Computed values

crystal, space group, functional, energy relative to the P4mm structure [meV/atom]
ferroelectric LiNbO3, R3c, vdW-DF3-opt1, -97.30